Crystal, Case, Theory, Lowest zone-center optical phonon frequency (negative if imaginary) [cm-1]
Mo2SeS3, "two-dimensional structure, -0.8% biaxial strain in its plane", GFN1-xTB (tight binding), 108.5